crystal; case; functional; remark; result
fluorinated wz-ZnO(10-10), 11.9 F nm⁻²; ligand transfer F* + SiCl(CH3)3 → Cl* + SiF(CH3)3, which hands Cl to a top Zn atom (originally bonded to 4 F and 1 O), simulation cell with a 1.34 nm² cross-section parallel to the surface; r2SCAN+rVV10; "not checked against measurements; the surface is metastable, as it has a lower form"; "energy of the most stable bound configuration located relative to reactants at infinite separation -1.82 eV; reaction energy from the most strongly bound state found to the separated products 0.88 eV"
CaF2(111) surface; ligand transfer F* + HCl → Cl* + HF, which hands Cl to a top Ca atom (originally bonded to 7 F), simulation cell with a 1.52 nm² cross-section parallel to the surface; ωB97M-V//r2SCAN+rVV10; not checked against measurements; "energy of the most stable bound configuration located relative to reactants at infinite separation -0.80 eV; reaction energy from the most strongly bound state found to the separated products 0.60 eV"
ZnF2(110); ligand transfer F* + AlCl2(CH3) → Cl* + AlFCl(CH3), which hands Cl to a top Zn atom (originally bonded to 5 F), 1.65 nm² cell; HSE06-D3(BJ)//r2SCAN+rVV10; not checked against measurements; "energy of the most stable bound configuration located relative to reactants at infinite separation -3.16 eV; reaction energy from the most strongly bound state found to the separated products 2.69 eV"
HfF4(100) surface; ligand transfer F* + SiBr4 → Br* + SiFBr3, which hands Br to a top Hf atom (originally bonded to 6 F), simulation cell with a 1.52 nm² cross-section parallel to the surface; HSE06-D3(BJ)//r2SCAN+rVV10; not checked against measurements; energy of the most stable bound configuration located relative to reactants at infinite separation -0.86 eV